Simulation summary

LuY$_{7}$Mo$_{8}$F$_{48}$ [R$\bar{3}$, No. 148] | r2SCAN+U | shear modulus 14 GPa | Young's modulus 23 GPa
Ta$_{4}$Nb$_{5}$W$_{2}$ [P$\bar{1}$, No. 2] | r²SCAN | bulk modulus 206 GPa
Rb$_{2}$NaInCl$_{6}$ [Fm$\bar{3}$m, No. 225] | r2SCAN+rVV10 | bulk modulus 26 GPa
Ag2HgSiTe4 [I-42m], interstitial Na | a hydrogen-like model (on r2SCAN's band mass) (remark: a hydrogen-like estimate) | defect's donor level, below the conduction-band bottom 0.00 eV | defect's deepest level, from the nearer band edge 0.00 eV
NbAs (niobium arsenide) [I4$_{1}$md, No. 109], (001) surface, sites: 1 | RPA, on RPBE's structures | adsorption energy of H in the RPA -0.93 eV
ScCu$_{4}$Al (130) [Cmmm, No. 65] | r²SCAN | surface energy 1.7 J/m2
La$_{4}$Te$_{2}$I$_{3}$ [P$\bar{3}$m1, No. 164] | r2SCAN+rVV10 | formation energy -1.6 eV/atom
W11Al4 [P-1], (-111) surface | r²SCAN | work function 4.4 eV
Sc$_{6}$F [P$\bar{3}$1m, No. 162], non-spin-polarized | r²SCAN | formation energy -0.7 eV/atom
La2GaTe [Cmcm] | r²SCAN | magnetic moment 0.0 μB/atom
HfNb$_{2}$C$_{3}$ [C2/m, No. 12] | r²SCAN | magnetic moment 0.0 μB/atom
antifluorite dipotassium oxide | RPA on RPBE's orbitals, for r2SCAN's lowest face | surface energy by the RPA 0.25 J/m²